Computed values

According to r²SCAN+U, RbCoO2 (I-42d, #122) has a hole mass (in the ab plane) of 6.4 m_e and a hole mass (along c) of 9.1 m_e. At the r²SCAN+rVV10 level, C26H26O8 (P-1, #2) shows a hole mass (along a) of 12 m_e and a hole mass (at 5° from b) of 38 m_e. At the r²SCAN level, RbAcSiO4 (P2_1/m, #11) shows a hole mass (along b) of 2.0 m_e, a hole mass (at 12° from [101]) of 6.8 m_e and a hole mass (at 2° from [10−1]) of 20 m_e. According to r²SCAN, Ba2Cu3ScO6 (P4/mmm, #123) has a hole mass (in the ab plane) of 2.2 m_e. According to r²SCAN, Zn2PCl (I-42d, #122) has a hole mass (in the ab plane) of 1.1 m_e and a hole mass (along c) of 1.0 m_e. According to r²SCAN+rVV10, C12H8Br2N2O2Ru (Pc) has a hole mass (along c) of 1.9 m_e and a hole mass (along b) of 6.2 m_e. At the r²SCAN level, PbPdIrO6 (P-31c, #163) shows a hole mass (in the ab plane) of 1.1 m_e and a hole mass (along c) of 0.23 m_e. At the r²SCAN level, NaBaB9O15 (R3c) shows a hole mass (in the ab plane) of 29 m_e and a hole mass (along c) of 16 m_e. According to r²SCAN, La6TcO12 (R-3) has a hole mass (in the ab plane) of 9.3 m_e and a hole mass (along c) of 9.2 m_e. According to r²SCAN+rVV10, K3NaTl2Br6 (C2/m) has a hole mass (at 5° from the normal to the bc plane) of 2.2 m_e, a hole mass (along b) of 3.8 m_e and a hole mass (at 5° from c) of 7.4 m_e. At the r²SCAN+rVV10 level, Tl9SmTe6 (I4/m, #87) shows a hole mass (in the ab plane) of 0.38 m_e and a hole mass (along c) of 0.31 m_e. At the r²SCAN level, Na2BeB2O5 (C2/c) shows a hole mass (at 4° from the normal to the bc plane) of 4.6 m_e, a hole mass (along b) of 11 m_e and a hole mass (at 4° from c) of 20 m_e.